DFT results

r2SCAN+rVV10 predicts that CsLi2I3 (P-4m2) has a field gradient Vzz (Cs) of -1.98 ×10²¹ V/m², a field gradient's asymmetry (Cs) of 0.00, a quadrupole coupling size (Cs) of 0.164 MHz, a highest NQR line (Cs) of 0.035 MHz, a field gradient Vzz (Li) of 0.012 ×10²¹ V/m² and a field gradient's asymmetry (Li) of 0.92.
r²SCAN gives ScHf2Co3 (P4/mmm) a field gradient Vzz (Sc) of -0.73 ×10²¹ V/m², a field gradient's asymmetry (Sc) of 0.00, a quadrupole coupling size (Sc) of 3.87 MHz, a highest NQR line (Sc) of 0.829 MHz, a field gradient Vzz (Hf) of 2.04 ×10²¹ V/m² and a field gradient's asymmetry (Hf) of 0.00.
r²SCAN gives Ti6Mn5Rh (Immm) a field gradient Vzz (Rh) of 0.82 ×10²¹ V/m² and a field gradient's asymmetry (Rh) of 0.96.
r²SCAN gives Pt2TaGa (P6_3/mmc) a field gradient Vzz (Ta) of -25.6 ×10²¹ V/m², a field gradient's asymmetry (Ta) of 0.00, a quadrupole coupling size (Ta) of 1966 MHz, a highest NQR line (Ta) of 421 MHz, a field gradient Vzz (Ga) of 12.1 ×10²¹ V/m² and a field gradient's asymmetry (Ga) of 0.00.